Q: What does GGA-PBEsol give for a Pt-for-Ru substitution (4-fold site) in monoclinic Y₃Ru₃Ga₈ [C2/m] (1 in 6)?
A: The substitution energy is -1.38 eV.

Q: What does r²SCAN give for Si substituting for Al in Ta3Al2C [P4132] (1 in 8) (remark: doubtful)?
A: The substitution energy is 0.36 eV.

Q: What does GGA-PBEsol give for Al substituting for Ga (site 3 of 3) in a sheet of InGa3Se4 (1 in 12)?
A: The substitution energy is -0.33 eV.

Q: What does r²SCAN give for an Au-for-Mg substitution (site 4 of 5) in tetragonal ordered Mg₃In₀.₇₅Ga₀.₂₅ [P4/mmm] (1 in 48)?
A: The substitution energy is -0.76 eV.

Q: What does r²SCAN give for a Cd-for-vanadium substitution in triclinic NiV₂S₄ [P1̄] (1 in 10)?
A: The substitution energy is 3.16 eV.

Task: estimate the r²SCAN result for an Au-for-Pd substitution in hexagonal Zr₂PtPdAl₂ [P6̄m2] (1 in 6) (remark: doubtful).
Answer: substitution energy 0.22 eV

Q: What does GGA-PBEsol give for a Pb-for-In substitution (5-fold site) in orthorhombic BaIrPdIn₂ [Cmme] (1 in 12)?
A: The substitution energy is 0.27 eV.

Task: estimate the SOGGA result for Ir substituting for Mg in MgLa2GeO6 [R-3] (1 in 4).
Answer: substitution energy 7.79 eV